Task: estimate the r²SCAN result for the (110) orthorhombic Mg2FeGa3 surface in Cmcm, orthorhombic (9.0 Å thick).
Answer: mean NN distance 2.627 Å, z_max − z_min of the slab's atomic positions 8.012 Å and separation of the closest pair of atoms 2.469 Å

Q: What does r²SCAN give for the (010) monoclinic TiMoTaC3 surface in C2/m, monoclinic (13.9 Å thick)?
A: The mean NN distance is 2.130 Å, the z_max − z_min of the slab's atomic positions is 12.46 Å and the separation of the closest pair of atoms is 2.040 Å.

Q: What does PBEsol give for the (11-20) surface of OsTlO3 in R-3 (5.4 Å film)?
A: The mean NN distance is 1.970 Å, the z_max − z_min of the slab's atomic positions is 4.557 Å and the separation of the closest pair of atoms is 1.759 Å.

Q: What does r²SCAN give for the (101) surface of ReCr2O6 in P42/mnm (8.0 Å film)?
A: The mean NN distance is 1.870 Å, the z_max − z_min of the slab's atomic positions is 6.908 Å and the separation of the closest pair of atoms is 1.826 Å.

Task: estimate the r²SCAN result for the (100) surface of Sc2In3GaN6 in C2/m (4.8 Å film).
Answer: mean NN distance 2.128 Å, z_max − z_min of the slab's atomic positions 3.483 Å and separation of the closest pair of atoms 2.047 Å

Task: estimate the PBEsol result for the (111) cubic CmO2 surface in Fm-3m, cubic (9.3 Å thick).
Answer: mean NN distance 2.299 Å, z_max − z_min of the slab's atomic positions 7.659 Å and separation of the closest pair of atoms 2.279 Å

Task: estimate the HSE06 result for the (010) monoclinic Hg2ZnTe3 surface in Cc, monoclinic (20.3 Å thick).
Answer: mean NN distance 2.702 Å, z_max − z_min of the slab's atomic positions 18.73 Å and separation of the closest pair of atoms 2.590 Å

Q: What does r²SCAN give for the (110) cubic Ti2MoAu surface in Fm-3m, cubic (8.9 Å thick)?
A: The mean NN distance is 2.661 Å, the z_max − z_min of the slab's atomic positions is 6.667 Å and the separation of the closest pair of atoms is 2.575 Å.

Q: What does HSE06 give for the (10-10) hexagonal Al3PAs2 surface in P6_3mc, hexagonal (10.3 Å thick)?
A: The mean NN distance is 2.381 Å, the z_max − z_min of the slab's atomic positions is 8.614 Å and the separation of the closest pair of atoms is 2.248 Å.

Task: estimate the PBEsol result for the (001) orthorhombic Mn5Co6Si surface in Immm, orthorhombic (5.9 Å thick).
Answer: mean NN distance 2.360 Å, z_max − z_min of the slab's atomic positions 4.078 Å and separation of the closest pair of atoms 2.289 Å

Task: estimate the r²SCAN result for the (10-10) trigonal Hf2N surface in P-3m1, trigonal (11.1 Å thick).
Answer: mean NN distance 2.204 Å, z_max − z_min of the slab's atomic positions 9.826 Å and separation of the closest pair of atoms 2.101 Å

Task: estimate the r²SCAN result for the (11-20) surface of LaScNi2Ga2 in P-3m1 (8.5 Å film).
Answer: mean NN distance 2.553 Å, z_max − z_min of the slab's atomic positions 6.491 Å and separation of the closest pair of atoms 2.357 Å

Task: estimate the PBEsol result for the (001) surface of PdNi in C2/m (8.6 Å film).
Answer: mean NN distance 2.494 Å, z_max − z_min of the slab's atomic positions 7.137 Å and separation of the closest pair of atoms 2.456 Å

Task: estimate the r²SCAN result for the (010) surface of CaMg5Cu2 in Immm (4.1 Å film).
Answer: mean NN distance 2.719 Å, z_max − z_min of the slab's atomic positions 2.937 Å and separation of the closest pair of atoms 2.646 Å

Task: estimate the rev-vdW-DF2 result for a sheet of TiSe2 in P-3c1 (1 layer).
Answer: mean NN distance 2.509 Å, out-of-plane distance between the outermost atoms 3.119 Å and lattice parameter a 7.021 Å

Task: estimate the r²SCAN result for the (100) monoclinic Nb2W2Mo3 surface in C2/m, monoclinic (5.0 Å thick).
Answer: mean NN distance 2.622 Å, z_max − z_min of the slab's atomic positions 3.945 Å and separation of the closest pair of atoms 2.606 Å

Task: estimate the r2SCAN+D3(BJ) result for a sheet of BiSbTe3 in R3m (2 layers).
Answer: mean NN distance 3.056 Å, out-of-plane distance between the outermost atoms 17.87 Å and mean interlayer distance 10.42 Å

Q: What does r²SCAN give for the (11-20) rhombohedral ordered LaTe0.75S0.25 surface in R-3m, rhombohedral (10.9 Å thick)?
A: The mean NN distance is 3.058 Å, the z_max − z_min of the slab's atomic positions is 9.455 Å and the separation of the closest pair of atoms is 2.817 Å.

Q: What does r²SCAN give for the (110) monoclinic RuO2 surface in C2/m, monoclinic (9.0 Å thick)?
A: The mean NN distance is 1.886 Å, the z_max − z_min of the slab's atomic positions is 8.588 Å and the separation of the closest pair of atoms is 1.812 Å.

Task: estimate the r²SCAN result for the (11-20) trigonal TiNb3C2P2 surface in P3m1, trigonal (6.5 Å thick).
Answer: mean NN distance 2.204 Å, z_max − z_min of the slab's atomic positions 5.438 Å and separation of the closest pair of atoms 2.080 Å

Q: What does PBEsol give for a (010) film of MgCoGa2 (ca. 7 Å thick, in the ordered crystal's own setting, outermost Ga sites occupied by Sn)?
A: The mean NN distance is 2.446 Å, the out-of-plane distance between the outermost atoms is 7.418 Å and the distance from a substituent to the closest unsubstituted atom of the slab is 2.482 Å.

Task: estimate the PBEsol result for the (010) monoclinic HgSn3SbP surface in P2_1/m, monoclinic (6.0 Å thick).
Answer: mean NN distance 2.764 Å, z_max − z_min of the slab's atomic positions 4.954 Å and separation of the closest pair of atoms 2.578 Å

Task: estimate the r²SCAN result for the (110) tetragonal Y2NiIn surface in P4/mmm, tetragonal (7.2 Å thick).
Answer: mean NN distance 2.948 Å, z_max − z_min of the slab's atomic positions 4.917 Å and separation of the closest pair of atoms 2.658 Å

Q: What does r²SCAN give for the (100) tetragonal Sr2Sc2Bi2S surface in I4/mmm, tetragonal (7.3 Å thick)?
A: The mean NN distance is 2.818 Å, the z_max − z_min of the slab's atomic positions is 5.323 Å and the separation of the closest pair of atoms is 2.441 Å.